crystal, symmetry, method, energy of mixing from GaTaO4 and GaNbO4 in the P2/c structure [meV/atom]
gallium tantalum niobium oxide Ga4Ta3NbO16, "C2, monoclinic", PBEsol, -0.148